First-principles data

| Formula | Symmetry | Case | Method | Remark | Result | measured |
|---|---|---|---|---|---|---|
| Nb₂Pt₃ | Immm, No. 71 | - | r2SCAN meta-GGA | - | bulk modulus B 252 GPa | - |
| GaO₆Sm₃ | Cmc2₁, No. 36 | (110) face | r2SCAN meta-GGA | 4f levels left out | ionisation energy 5.33 eV | - |
| CuSc5S8 | F-43m | (310) surface | r2SCAN meta-GGA | - | surface energy σ 0.66 J m⁻² | - |
| InMgSc | P6̄2m, No. 189 | (213̄0) face | r2SCAN meta-GGA | - | surface energy σ 1.19 J m⁻² | - |
| Cr2Ir2C | R-3m | - | DFT (PBEsol) | - | bulk modulus B 345 GPa | - |
| Ag₂HgS₃SeSi | Cm, No. 8 | - | HSE06 hybrid DFT | - | theoretical energy gap 1.34 eV | - |
| Fe₅Ni₃ | P4/mmm, No. 123 | - | r2SCAN meta-GGA | - | magnetization M 2.01 μB/atom | Fe0.625Ni0.375 (alloy): saturation moment per atom 1.914 μB (2 K, mean moment, mainly fcc) |
| gamma-phase Ni₂Zn₁₁ | - | - | r2SCAN meta-GGA | - | calculated density 8.11 g/cm^3; decomposition energy (negative if stable) -15 meV per atom; E_coh per atom 2.13 eV per atom; Fermi-level density of states 0.13 per eV per atom | - |
| rhombohedral LaN₃W | - | (112̄0) face | r2SCAN meta-GGA | - | surface energy σ 1.43 J m⁻² | - |
| N₅OTi₆ | C2/m, No. 12 | - | r2SCAN meta-GGA | - | magnetization M 0.00 μB/atom | - |
| RaBiO2Br | Cmcm | (010) surface | r2SCAN+rVV10 | may be polar | surface energy σ 1.16 J m⁻² | - |
| Co₈Hf₃Nb | R3m, No. 160 | - | r2SCAN meta-GGA | - | magnetization M 0.77 μB/atom | - |
| Mn₃Pt | P6₃/mmc, No. 194 | (0001) face | r2SCAN meta-GGA | - | vacuum work function 4.54 eV | - |
| B₂CoMn₂ | Cmmm, No. 65 | - | r2SCAN meta-GGA | - | G 162 GPa; modulus of elasticity in tension 391 GPa | - |
| Al₃Nd₂Si | Pmm2, No. 25 | - | r2SCAN meta-GGA | 4f moments left out | magnetization M 0.00 μB/atom | - |
| GePrTi | P4/nmm, No. 129 | - | r2SCAN meta-GGA | 4f levels left out | theoretical energy gap 0.00 eV | - |